Simulation summary

## Na4GaCl5 (space group C2/m), -2% biaxial strain in the (001) plane
r²SCAN results
reciprocal of the direction-averaged inverse hole effective mass: 2.128 m_e
E_strained − E_unstrained: 3.449 meV/atom
average of the two in-plane principal stresses (tension taken as positive): -1.076 GPa

## tetragonal Ta-Ru-Ni-Ir compound Ta2Ru4NiIr (space group P4/mmm, #123)
r²SCAN results
density: 14.84 g cm⁻³
average distance from each atom to its closest neighbor: 2.690 Å
a-axis lattice constant: 3.863 Å
unit-cell parameter c: 7.626 Å
mean bond length between the Ir site and its 12 nearest neighbours: 2.745 Å

## Zr2NiSi2 (space group Immm), on the lattice of Zr2PdSi2
vdW-DF results
calculated Eg: 0.00 eV

## Be2CuInTe4 (space group I-42m)
GGA-PBEsol results
θD from the mean sound velocity: 248.5 K